First-principles data

## barium thallium indium antimonide (Ba4Tl3InSb4) in Cm, no. 8
r²SCAN results
atomic volume: 38.8 Å^3/atom